Within r²SCAN, orthorhombic CaBa2H6 in Cmce is found to have a volume per atom of 19 Å^3/atom.

Within r²SCAN+rVV10, monoclinic BiK2S2 in P21/c is found to have a volume per atom of 32 Å^3/atom.

Within r²SCAN, monoclinic OsCo2Ge2As4 in P21/c is found to have a magnetic moment of 0.0 Bohr magnetons per atom.

Within HSE, rhombohedral Tb4Ba3O9 in R32 (remark: 4f levels left out) is found to have a calculated electronic band gap of 4.7 eV.